Calculated properties

Q: What does DFT (PBEsol) give for SnPbSeTe [C2]?
A: The E_mix (ref. Pb₂SeTe and Sn₂SeTe, both Pmm2) is 2.370 meV/atom.